When hexagonal SnSiO4 [P-6m2] is calculated with LDA, the V/N is 22 Å3/atom.

We ran PBE+D3 on hexagonal Ca3SSe2 [P-6m2] and found that its E_form is -2.2 eV/atom.

When orthorhombic InGaNSb [Pmc21] (-2% uniaxial strain along [001]) is calculated with PET-OMAD-S (machine-learned potential), the elastic strain energy is 2.835 meV atom⁻¹ and the applied uniaxial stress (σ > 0 for tension) is -2.111 GPa.

We ran r2SCAN+SOC on rhombohedral GaBi (gallium bismuthide) [R-3m] and found that its average DOS within approximately ±0.2 eV of the Fermi level is 0.536 states/eV per atom and its relative energy E_rel vs. the CsCl-type polymorph is 52.73 meV atom⁻¹.

When a two-dimensional (2D) nanosheet of WMoS4 (+3% uniaxial strain in its plane, at right angles to a shortest lattice vector, other dimensions held) is calculated with PBEsol, the mean NN distance is 2.399 Å, the thickness between the outermost atoms is 3.094 Å, the shortest W–neighbor distance in the first coordination shell is 2.401 Å and the longest W bond length in the first coordination shell is 2.413 Å.

When spinel MgRh2O4 [Fd-3m] (-2% uniaxial strain along [001]) is calculated with PBEsol (remark: doubtful), the conduction-band effective mass is 0.56 m0.

We ran PBEsol on ZrGeSi [F222] and found that its average DOS within approximately ±0.2 eV of the Fermi level is 0.329 states/eV per atom.

We ran PBEsol on tetragonal Sr2ZrTiO6 [P4/mcc] and found that its energy relative to the ordered I4/m structure is 13.82 meV atom⁻¹.